Crystal; Symmetry; System; Functional; Remark; γ_surf [J/m²]
CdBe4S3Se2(11-20) surface; R3m; d_slab = 7.2 Å; r2SCAN+D4; doubtful: it includes the strain energy of another functional's geometry; 0.47
YAuZn4(11-20) surface; P6/mmm; d_slab = 6.6 Å; PBEsol; doubtful: it includes the strain energy of another functional's geometry; 1.67
Al2CO (aluminum monoxycarbide); R3m; (11-20) surface, d_slab = 6.5 Å; PBEsol; -; 1.47
CuAl2-type chromium diantimonide(101) surface; I4/mcm; d_slab = 4.3 Å; MACE-MPA-0 (machine-learned potential); -; 0.44
HfO2; P42/nmc; (100) surface, 8.9 Å film; vdW-DF-cx; -; 1.90
Ta2WCN2(010) surface; Amm2; d_slab = 7.3 Å; PET-MAD-S 1.6 (machine-learned potential); -; 3.45
TiCo(110) surface; Pm-3m; d_slab = 10.4 Å; PBEsol; doubtful; 1.94
Mn2NiZn; P4/mmm; (110) surface, 4.1 Å film; PBE; doubtful: it includes the strain energy of another functional's geometry; 1.92
B2 CoAl; Pm-3m; (110) surface, 10.0 Å film; PET-OMat-S (machine-learned potential); -; 2.09
GaAl2NAs2; Imm2; (100) surface, 3.8 Å film; r2SCAN+D3(BJ); doubtful: it includes the strain energy of another functional's geometry; 0.67
TaNbCN; R3m; (11-20) surface, 4.7 Å film; PBE; doubtful: it includes the strain energy of another functional's geometry; 2.86
HfZr3O8(010) surface; Immm; d_slab = 3.5 Å; PBEsol; doubtful: it includes the strain energy of another functional's geometry; 2.01